First-principles data

| Formula | Space group | Case | Functional | Remark | Result |
|---|---|---|---|---|---|
| NiSe | - | (0001) film, about 8 Å thick, with S for the outermost Se | LDA | - | WF 5.3 eV |
| Ta3Nb3Co7 | R3m | W substituting for Ta (16-fold site), 1 in 12 | rev-vdW-DF2 | doubtful: it includes the strain energy of another functional's geometry | substitution energy 0.6 eV |
| AgInTe2 | I-42d | Br substituting for Te, 1 in 16 | GGA-PBEsol | - | substitution energy 0.2 eV |
| AlGaNP | No. 26 | - | HSE | - | computed smallest direct gap 1.131 eV; orientationally averaged effective hole mass (harmonic average) 0.466 m₀ |
| SnSr2O4 | No. 138 | substitutional Pd impurity at the Sn site, 1/4 substitution | LDA | doubtful: it includes the strain energy of another functional's geometry | substitution energy 3.6 eV |
| AuMoV2 | No. 123 | substitutional Zn impurity at the Au site, 1/8 substitution | GGA-PBEsol | - | substitution energy 0.1 eV |
| GaPdY2 | No. 225 | - | rMS-RPBEl | doubtful: it includes the strain energy of another functional's geometry | formation energy -0.7 eV per atom |
| Pb2InLiO6 | No. 146 | substitutional Sn impurity at the In site, 1/4 substitution | r²SCAN | - | cell parameter a 5.519 Å; lattice constant c 14.69 Å; ⟨dNN⟩ (dopant site, 6-fold coordination) 2.085 Å; relative change in volume per atom 0.851 % |
| A15 Nb3Ge | Pm-3n | Ni substituting for Nb, 1 in 24 | GGA-PBEsol | - | D(E) averaged from about 0.4 eV below to about 0.4 eV above EF 0.917 states/eV per atom |
| GdKTe2 | No. 166 | - | GGA-PBEsol | - | largest on-site spin moment 6.955 μ_B |
| VHf3S4Se4 | No. 6 | two-dimensional (2D) nanosheet, 1L | r2SCAN+D3(BJ) | - | average nearest-neighbor distance 2.523 Å; separation of the outermost nuclei along the surface normal 3.164 Å; cell parameter a 3.612 Å; b-axis length 12.58 Å |
| WAl7Co8 | No. 227 | far configuration | GGA-PBEsol | - | D(E) averaged from about 0.4 eV below to about 0.4 eV above EF 0.571 states/eV per atom; DOS spin polarization near EF 28.10 %; total spin moment per cell 5.804 μ_B; largest on-site spin moment 0.479 μ_B; E(pair) − E(isolated defects) -0.104 eV |
| CdI2 | No. 164 | two-dimensional (2D) nanosheet, layer count 4 | rVV10 | - | electron affinity (EA) 4.4 eV |
| BaAg2VS4 | I222 | (010) surface, 3.5 Å film | LDA+SOC | - | D(E) averaged from about 0.2 eV below to about 0.2 eV above EF 0.397 states/eV per atom; largest on-site spin moment 0.905 μ_B; maximum on-site orbital magnetic moment (absolute value) 0.013 μ_B |
| Al3Ga5Sb8 | No. 38 | neutral Ga vacancy (site 2 of 3), supercell of 32 atoms | MS1 | - | computed largest eigenvalue gap in the neighborhood of the Fermi level 0.486 eV; computed highest occupied to lowest unoccupied eigenvalue gap 0.000 eV |
| (110)-oriented Al5ZnCo4 surface | No. 123 | 4.0 Å thick | GGA-PBEsol | - | computed VBM–CBM gap 0.0 eV |
| (10-10)-oriented MoTa2N3 surface | No. 189 | 13.4 Å thick | HSE | - | D(E) averaged from about 0.2 eV below to about 0.2 eV above EF 0.346 states/eV per atom |
| Ga4Cr2Sc | No. 139 | - | LDA | - | computed VBM–CBM gap 0.0 eV |
| WTe2 | - | substitutional Bi impurity at the Te site in a sheet, 1/24 substitution | LDA | doubtful: it includes the strain energy of another functional's geometry | substitution energy 1.6 eV |
| Sn2La2O7 pyrochlore | - | substitutional Ge impurity at the O site (next to 2 Sn), 1/28 substitution | SevenNet-l3i5 (machine-learned potential) | - | substitution energy 7.5 eV |
| Al3Ir | No. 194 | substitutional In impurity at the Ir site, doped with 12.5% indium | r²SCAN | - | D(E) averaged from about 0.4 eV below to about 0.4 eV above EF 0.206 states/eV per atom |
| NbPd3 | Pmmn | - | r²SCAN | - | computed VBM–CBM gap 0.0 eV |
| BiSbSeTe2 | No. 8 | - | r2SCAN+D3(BJ) | - | computed largest eigenvalue gap in the neighborhood of the Fermi level 0.696 eV; computed highest occupied to lowest unoccupied eigenvalue gap 0.696 eV |
| (010)-oriented CdSiPAs surface | No. 9 | 4.1 Å thick | r2SCAN+D3(BJ) | - | computed smallest direct gap 1.402 eV |